Task: estimate the DFT (r2SCAN) result for Co5O8 [F-43m].
Answer: mean atomic volume 9.7 Å^3/atom

Q: What does DFT (r2SCAN) give for the Y-Pt-Cu compound YPtCu [Pnma, no. 62]?
A: The shear elastic modulus is 27 GPa and the tensile modulus is 76 GPa.

Q: What does r2SCAN+DMFT at 600 K with a fixed double counting, paramagnetic give for FeIr3 [Pm-3m]?
A: The calculated paramagnetic-phase band gap from dynamical mean-field theory is 0.0 eV, the m*/m_band (DMFT) is 1.34, the DMFT electronic specific heat coefficient per formula unit is 12.8 mJ/(mol K²), the largest DMFT instantaneous on-site magnetic moment (z component) is 1.99 Bohr magnetons and the largest long-lived local moment along one axis in paramagnetic DMFT is 0.68 Bohr magnetons.

Task: estimate the DFT (r2SCAN) result for C14 NbMn₂.
Answer: B_0 112 GPa